Computed values

Task: estimate the r2SCAN+rVV10 result for C16H16N4O in P-1, No. 2.
Answer: per-atom electron population of the occupied C(2p) states 2.7, mean energy of the filled carbon 2p states measured from the valence band edge -5.88 eV, per-atom electron population of the occupied H(1s) states 0.7, mean energy of the filled hydrogen 1s states measured from the valence band edge -6.82 eV, per-atom electron population of the occupied O(2p) states 4.7 and mean energy of the filled oxygen 2p states measured from the valence band edge -4.08 eV

Q: What does r2SCAN+U+rVV10 shifted to the HSE06 gap give for C4H14N2O10Te2V2 in P21/c?
A: The direct absorption onset at α = 1 μm⁻¹ is 4.42 eV, the calculated offset of the absorption onset above the band gap is 0.12 eV, the direct absorption onset at α = 10 μm⁻¹ is 4.45 eV, the α_dir(589 nm) is 0.00 per μm and the η_max of an ideal 0.5 μm thick solar cell (direct transitions only) is 0.0 %.

Task: estimate the DFT (r2SCAN) result for Li3FeN2 in Ibam.
Answer: hole effective mass along c 3.1 m_e, b-axis hole effective mass 4.2 m_e and hole effective mass along a 5.0 m_e

Task: estimate the DFT (r2SCAN) result for the sodium scandium zirconium selenide Na3Sc3ZrSe8 in R-3m, No. 166.
Answer: average Bader volume of Na 9.5 Å^3, average Bader volume of Sc 10.7 Å^3, average Bader volume of Zr 13.4 Å^3 and average Bader volume of Se 36.2 Å^3

Q: What does hybrid DFT (HSE06) give for C16H34N6O4S2 in P-1, No. 2?
A: The calculated smallest valence-to-conduction band separation at the same k-point is 4.16 eV and the calculated SOC-corrected band gap is 4.16 eV.

Q: What does DFT (r2SCAN) give for the Y-Sc-Ni compound YSc3Ni4 in R-3m, No. 166?
A: The EFG V_zz (Y) is -2.56 ×10²¹ V/m² and the asymmetry parameter of the electric field gradient at Y is 0.00.

Q: What does r2SCAN+rVV10 give for Cs3NaSe2 in Ibam?
A: The hole effective mass along c is 1.7 m_e and the hole effective mass along a is 3.9 m_e.

Task: estimate the DFT (r2SCAN) result for Wadsley–Roth VNb9O25.
Answer: mean Bader charge on niobium atoms 2.91 e, mean Bader charge on vanadium atoms 2.31 e and mean Bader charge on oxygen atoms -1.14 e

Task: estimate the hybrid DFT (HSE06) result for the sodium scandium titanium sulfide Na3Sc2TiS6 in C2/m, No. 12.
Answer: largest sphere-integrated Ti moment magnitude 0.81 μB

Q: What does DFT (r2SCAN) give for the Ti-Zn compound Ti5Zn in Cmmm, No. 65?
A: The E_f is -0.07 eV atom⁻¹.

Q: What does DFT (r2SCAN) give for the yttrium ruthenium selenide Y4RuSe3 in Cmmm, No. 65?
A: The plasma frequency ω_p is 2.93 eV, the root-mean-square Fermi velocity is 3.91 ×10⁵ m/s, the product of electrical resistivity ρ and carrier mean free path λ is 24.1 ×10⁻¹⁶ Ω m², the minimum plasma energy ħω_p is 2.01 eV, the ω_p,max is 3.30 eV and the ρ × λ (best axis) is 19.5 ×10⁻¹⁶ Ω m².

Q: What does DFT (r2SCAN) give for the neodymium iridium phosphide NdIrP in I4_1md, No. 109?
A: The real permittivity ε′ at 633 nm is 3.3 and the imaginary part of the dielectric function at 633 nm is 17.

Task: estimate the r2SCAN + SOC result for Ca2CeO4 in Pbam.
Answer: valence-band spin-splitting energy 0.00 meV, valence-band spin-splitting coefficient α 0.00 eV Å, conduction band spin-splitting energy 0.00 meV and coefficient α of the linear-in-k spin splitting in the conduction band 0.00 eV Å

Q: What does r2SCAN+U+rVV10 give for the rubidium thallium chromium bromide Rb3Tl3CrBr8 in C2/m, No. 12?
A: The electron DOS effective mass is 3.8 m_e, the N_c at room temperature is 1.8e+20 cm^-3, the E(next same-spin CB) − E(lowest CB) is 1.25 eV, the energy distance to the bottom of the conduction band of opposite spin is 1.30 eV, the effective mass (holes) is 14 m_e and the hole density-of-states effective mass is 5.3 m_e.

Task: estimate the r2SCAN+rVV10 result for C22H15Cl2O6P in P1, No. 1.
Answer: distance between the nearest hydrogen and oxygen atoms 1.01 Å, distance between the nearest carbon and hydrogen atoms 1.08 Å, distance between the nearest carbon and oxygen atoms 1.21 Å, C–C nearest-neighbor distance 1.38 Å, distance between the nearest phosphorus and oxygen atoms 1.75 Å and distance between the nearest carbon and chlorine atoms 1.77 Å

Q: What does DFT (r2SCAN) give for the iron cobalt aluminum germanide FeCoAlGe in F-43m, No. 216?
A: The average Bader volume of Fe is 13.7 Å^3, the average Bader volume of Co is 13.9 Å^3, the average Bader volume of Al is 4.8 Å^3 and the average Bader volume of Ge is 13.7 Å^3.

Q: What does DFT (r2SCAN) give for Sr2ZnIrO6 in P-1?
A: The electron effective mass at 7° from the b axis is 1.4 m_e, the electron effective mass along a direction 7° from [100] is 1.4 m_e and the electron effective mass perpendicular to the ab plane is 24 m_e.

Task: estimate the r2SCAN+rVV10 result for C6H6N6S in P2_1/c, No. 14.
Answer: b-axis hole effective mass 7.8 m_e and hole effective mass along c 45 m_e

Task: estimate the r2SCAN+rVV10 result for the 119Sn Mössbauer spectrum of In2Sn5Bi2 in C2/m.
Answer: site-averaged isomer shift δ_IS (CaSnO3 or SnO2 reference) 2.91 mm/s

Q: What does DFT (r2SCAN) give for the Hf-Cu-Au compound HfCuAu2 in Pmmn, No. 59?
A: The distance between the nearest hafnium and gold atoms is 2.77 Å and the distance between the nearest copper and gold atoms is 2.79 Å.

Task: estimate the DFT (r2SCAN) result for the La-Pd-Au compound La4Pd2Au5 in P2/m, No. 10.
Answer: Fermi-level density of states g(E_F) in the presence of SOC 0.64 per eV per atom

Task: estimate the DFT (r2SCAN) result for Y2ScRu5B2 in P4/mbm.
Answer: average Bader volume of Y 13.2 Å^3, average Bader volume of Sc 10.2 Å^3, average Bader volume of Ru 18.7 Å^3 and average Bader volume of B 8.3 Å^3

Q: What does DFT (r2SCAN) give for the barium bismuth oxide Ba5Bi2O10 in Cc, No. 9?
A: The band gap pressure coefficient is 24.4 meV/GPa, the calculated bandgap volume deformation potential α_V is -1.35 eV, the calculated a_V (lowest direct gap) is -1.71 eV and the bulk modulus of elasticity is 55.3 GPa.

Task: estimate the DFT (r2SCAN) result for the indium plutonium fluoride InPu2F8 in Cm, No. 8.
Answer: Pu-site μ_spin magnitude (incl. SOC) 3.86 μB and total spin mag. moment incl. SO coupling 8.68 μB per formula unit

Q: What does hybrid DFT (HSE06) give for AgGeSiP3 in Cm?
A: The calculated energy band gap is 0.31 eV.

Task: estimate the DFT (r2SCAN) result for the Y-Sn compound YSn in Cmcm, No. 63.
Answer: Y-4d N(E_F) per eV per Y atom 0.70, Sn-5s N(E_F) per eV per Sn atom 0.011 and Sn-5p N(E_F) per eV per Sn atom 0.19

Q: What does DFT (r2SCAN) give for YPt3Ge in P4mm?
A: The elastic tensor component C11 is 211 GPa, the elastic tensor component C12 is 105 GPa, the elastic tensor component C13 is 89.2 GPa, the elastic tensor component C33 is 200 GPa, the elastic tensor component C44 is 36.8 GPa and the elastic tensor component C66 is 94.8 GPa.

Q: What does DFT (r2SCAN) give for the Cr-Mn-Pt compound Cr2MnPt9 in P4/mmm, No. 123?
A: The electronic DOS at the Fermi energy is 0.95 per eV per atom.

Task: estimate the DFT (r2SCAN) result for the strontium lead oxide Sr5PbO6 in C2/m, No. 12.
Answer: CBM effective mass 0.97 m_e

Task: estimate the r2SCAN + SOC result for the Mn-V-Ga compound Mn2VGa in Fm-3m, No. 225.
Answer: orbital moment of Mn for a-axis magnetisation 0.005 μB and orbital moment of V for a-axis magnetisation -0.020 μB

Q: What does r2SCAN shifted to the HSE06 gap give for Cs3Rh2O4 in Cmcm?
A: The direct absorption onset at α = 10 μm⁻¹ is 1.51 eV and the η_max of an ideal 0.5 μm thick solar cell (direct transitions only) is 29.0 %.

Task: estimate the r2SCAN+rVV10 result for C16H6F10N2 in P-1, No. 2.
Answer: E_f -0.54 eV atom⁻¹